We ran PBEsol on Ag3Sn (Pmmn) (D0a, cell axes b < c < a, [001] uniaxial tensile loading, transverse and shear stresses relaxed) and found that its true tensile stress (at 11.9% tensile strain) is 5.21 GPa, its true tensile stress (at 12.5% tensile strain) is 5.30 GPa, its true tensile stress (at 13.8% tensile strain) is 5.31 GPa and its true tensile stress (at 15% tensile strain) is 5.37 GPa.
We ran r²SCAN on ordered Zn-for-W substitution (1 per 16 W sites) in tungsten (W) (Im-3m) (charge-neutral W15Zn cell with Pm-3m symmetry, uniaxial tensile loading along [100], all other stress components relaxed to zero) and found that its true tensile stress (at 15% tensile strain) is 25.6 GPa, its true tensile stress (at 16.2% tensile strain) is 25.4 GPa and its true tensile stress (at 17.5% tensile strain) is 24.3 GPa.
We ran r²SCAN on ordered Pb-for-Cu substitution (1 per 16 Cu sites) in copper (Cu) (Fm-3m) (neutral Im-3m Cu15Pb cell, [110] uniaxial tensile loading, all other stresses relaxed to zero) and found that its true tensile stress (at 10% tensile strain) is 2.64 GPa.
When ordered Ti-for-Ru substitution (1 per 16 Ru sites) in ruthenium (Ru) (P6_3/mmc) (P-6m2 Ru15Ti cell, zero net charge, [0001] tensile loading, transverse and shear stresses relaxed) is calculated with RPBE, the true tensile stress (at 1% tensile strain) is 4.67 GPa, the true tensile stress (at 2.5% tensile strain) is 11.1 GPa, the true tensile stress (at 5% tensile strain) is 20.3 GPa, the true tensile stress (at 7.5% tensile strain) is 27.8 GPa, the true tensile stress (at 10% tensile strain) is 32.1 GPa and the true tensile stress (at 12.5% tensile strain) is 32.7 GPa.
When TaN (P-62m) (ε-phase structure, in tension along [2-1-10], other stresses relaxed) is calculated with PBEsol, the true tensile stress (at 1% tensile strain) is 4.46 GPa, the true tensile stress (at 2.5% tensile strain) is 10.9 GPa, the true tensile stress (at 5% tensile strain) is 21.1 GPa, the true tensile stress (at 7.5% tensile strain) is 30.3 GPa, the true tensile stress (at 10% tensile strain) is 38.7 GPa and the true tensile stress (at 12.5% tensile strain) is 45.9 GPa.
When P (Cmce) (black-phosphorus-type structure, axes a < c < b, in tension along [001], other stresses relaxed) is calculated with rev-vdW-DF2, the true tensile stress (at 1% tensile strain) is 0.45 GPa, the true tensile stress (at 2.5% tensile strain) is 1.04 GPa, the true tensile stress (at 5% tensile strain) is 2.03 GPa, the true tensile stress (at 7.5% tensile strain) is 2.99 GPa, the true tensile stress (at 10% tensile strain) is 3.89 GPa and the true tensile stress (at 12.5% tensile strain) is 4.67 GPa.
When ruthenium monosilicide (RuSi) (Pm-3m) (strained along the (100) plane normal, no lateral cell relaxation) is calculated with r²SCAN (remark: run without spin, though a magnetic state lies lower at the highest stress), the true tensile stress (at 1.2% tensile strain) is 6.20 GPa, the true tensile stress (at 3% tensile strain) is 14.5 GPa, the true tensile stress (at 6% tensile strain) is 26.1 GPa and the true tensile stress (at 9% tensile strain) is 34.3 GPa.
We ran RPBE on TiSi2 (Cmcm) (C49 structure, axes a < c < b, in tension along [010], other stresses relaxed) and found that its true tensile stress (at 27.5% tensile strain) is 18.8 GPa.
When zirconium diboride (ZrB2) (P6/mmm) (AlB2-type, uniaxial tension along [2-1-10], other stress components relaxed) is calculated with RPBE, the true tensile stress (at 1% tensile strain) is 4.99 GPa, the true tensile stress (at 2.5% tensile strain) is 11.9 GPa, the true tensile stress (at 5% tensile strain) is 22.2 GPa, the true tensile stress (at 7.5% tensile strain) is 30.9 GPa and the true tensile stress (at 10% tensile strain) is 38.1 GPa.
We ran PBEsol on nickel monoaluminide (NiAl) (Pm-3m) (tensile loading in the [221] direction, uniaxial stress state) (remark: past the first instability in r2SCAN) and found that its true tensile stress (at 25% tensile strain) is 22.2 GPa.
We ran r²SCAN on scandium trialuminide (Al3Sc) (Pm-3m) (L1_2 phase, under uniaxial tensile stress along [210]) and found that its true tensile stress (at 1% tensile strain) is 1.90 GPa, its true tensile stress (at 2.5% tensile strain) is 4.44 GPa, its true tensile stress (at 5% tensile strain) is 7.70 GPa, its true tensile stress (at 7.5% tensile strain) is 9.28 GPa, its true tensile stress (at 10% tensile strain) is 10.5 GPa and its true tensile stress (at 12.5% tensile strain) is 11.5 GPa.
When ordered Ti-for-Mo substitution (1 per 16 Mo sites) in molybdenum (Mo) (Im-3m) (charge-neutral Mo15Ti cell with Pm-3m symmetry, uniaxial tensile loading along [100], all other stress components relaxed to zero) is calculated with r²SCAN, the true tensile stress (at 15% tensile strain) is 31.4 GPa and the true tensile stress (at 17.5% tensile strain) is 30.7 GPa.
We ran RPBE on an ordered alloy with B on 1 of 8 Ga sites in GaN (P63mc) (wurtzite structure, neutral Ga7BN8 cell of symmetry P3m1, in tension along [0001], other stresses relaxed) (remark: past the peak, where the crystal may have given way) and found that its true tensile stress (at 8.4% tensile strain) is 18.1 GPa.
When Mo3Al (Pm-3n) (Cr3Si-type, uniaxial tension along [100], other stress components relaxed) is calculated with r²SCAN (remark: past the first instability in r2SCAN), the true tensile stress (at 35% tensile strain) is 39.4 GPa.
When TiO2 (I41/amd) (anatase structure, in tension along [001], other stresses relaxed) is calculated with r²SCAN (remark: past the first instability in r2SCAN), the true tensile stress (at 17.5% tensile strain) is 16.6 GPa, the true tensile stress (at 20% tensile strain) is 17.6 GPa, the true tensile stress (at 22.5% tensile strain) is 17.8 GPa and the true tensile stress (at 25% tensile strain) is 17.3 GPa.
When niobium trialuminide (NbAl3) (I4/mmm) (D022 structure, uniaxial tension along [001] at a constant hydrostatic pressure of 8 GPa, all other stress components relaxed, stress and strain measured from the hydrostatic state) is calculated with PBEsol, the true tensile stress (at 1% tensile strain) is 3.06 GPa, the true tensile stress (at 2.5% tensile strain) is 7.48 GPa, the true tensile stress (at 5% tensile strain) is 14.3 GPa, the true tensile stress (at 7.5% tensile strain) is 20.4 GPa, the true tensile stress (at 10% tensile strain) is 25.6 GPa and the true tensile stress (at 12.5% tensile strain) is 29.9 GPa.
We ran r²SCAN on V2AlC (P63/mmc) (MAX-phase structure, in tension along [10-10], other stresses relaxed) and found that its true tensile stress (at 30% tensile strain) is 31.4 GPa and its true tensile stress (at 32.5% tensile strain) is 30.7 GPa.
When ruthenium aluminide (RuAl) (Pm-3m) (tensile loading in the [210] direction, uniaxial stress state) is calculated with RPBE, the true tensile stress (at 1% tensile strain) is 2.38 GPa, the true tensile stress (at 2.5% tensile strain) is 5.73 GPa, the true tensile stress (at 5% tensile strain) is 10.8 GPa, the true tensile stress (at 7.5% tensile strain) is 15.1 GPa, the true tensile stress (at 10% tensile strain) is 18.8 GPa and the true tensile stress (at 12.5% tensile strain) is 21.8 GPa.
We ran r²SCAN on cobalt (Co) (P6_3/mmc) (pulled along [0001] under a steady isostatic pressure of 4 GPa, otherwise free to deform, stress and strain zeroed after pressurization) and found that its true tensile stress (at 1% tensile strain) is 3.59 GPa, its true tensile stress (at 2.5% tensile strain) is 8.51 GPa, its true tensile stress (at 5% tensile strain) is 16.2 GPa, its true tensile stress (at 7.5% tensile strain) is 22.2 GPa and its true tensile stress (at 10% tensile strain) is 27.1 GPa.
When magnesium aluminate (MgAl2O4) (Fd-3m) (spinel-type structure, tensile loading in the [100] direction, remaining stresses relaxed to zero) is calculated with PBEsol (remark: past the first instability in r2SCAN), the true tensile stress (at 17.5% tensile strain) is 23.6 GPa, the true tensile stress (at 20% tensile strain) is 24.6 GPa, the true tensile stress (at 22.5% tensile strain) is 24.9 GPa, the true tensile stress (at 25% tensile strain) is 24.7 GPa and the true tensile stress (at 27.5% tensile strain) is 24.1 GPa.
We ran r2SCAN+rVV10 on molybdenum disulfide (MoS2) (P6_3/mmc) (2H, uniaxial tensile stress along [10-10]) and found that its true tensile stress (at 1% tensile strain) is 2.09 GPa, its true tensile stress (at 2.5% tensile strain) is 5.03 GPa, its true tensile stress (at 5% tensile strain) is 9.40 GPa, its true tensile stress (at 7.5% tensile strain) is 13.2 GPa, its true tensile stress (at 10% tensile strain) is 16.4 GPa and its true tensile stress (at 12.5% tensile strain) is 19.1 GPa.
When boron nitride (BN) (P6_3/mmc) (layered hexagonal, tensile strain along [2-1-10], remaining stress components relaxed to zero) is calculated with r2SCAN+rVV10, the true tensile stress (at 15% tensile strain) is 89.7 GPa, the true tensile stress (at 17.5% tensile strain) is 98.1 GPa, the true tensile stress (at 18.8% tensile strain) is 100.4 GPa, the true tensile stress (at 20% tensile strain) is 103.6 GPa and the true tensile stress (at 22.5% tensile strain) is 108.6 GPa.
When zinc oxide (ZnO) (P6_3mc) (wurtzite phase, under uniaxial tensile stress in the [2-1-13] direction) is calculated with RPBE, the true tensile stress (at 15% tensile strain) is 15.5 GPa, the true tensile stress (at 17.5% tensile strain) is 17.0 GPa, the true tensile stress (at 20% tensile strain) is 17.8 GPa and the true tensile stress (at 21.2% tensile strain) is 17.6 GPa.
We ran r²SCAN on AlN (F-43m) (in tension along [100], other stresses relaxed) (remark: past the first instability in r2SCAN) and found that its true tensile stress (at 37.5% tensile strain) is 94.1 GPa, its true tensile stress (at 40% tensile strain) is 96.3 GPa, its true tensile stress (at 42.5% tensile strain) is 97.7 GPa, its true tensile stress (at 45% tensile strain) is 98.5 GPa, its true tensile stress (at 47.5% tensile strain) is 98.4 GPa and its true tensile stress (at 50% tensile strain) is 97.6 GPa.